DFT results

Calculations on Nb_3 cluster adsorbed on bare tetragonal W2N(001) adopting the β-Mo2N structure (putative global minimum, unreacted with the surface) with RPBE (remark: the same calculation in r2SCAN+rVV10 missed its lab check; rests on an intact structure that is metastable against reacting with the surface; the surface is metastable, as it has a lower form) yield a cluster binding energy per atom vs. separated adatoms on the surface (positive = bound) of 0.43 eV, an E_(N−1) + E_1 − E_N (adsorbed clusters and isolated adatom) of 0.77 eV, an energy per atom above the bulk-metal reference of 0.92 eV and an average energy per atom needed to remove all atoms of the cluster from the surface to vacuum as free atoms of 5.47 eV.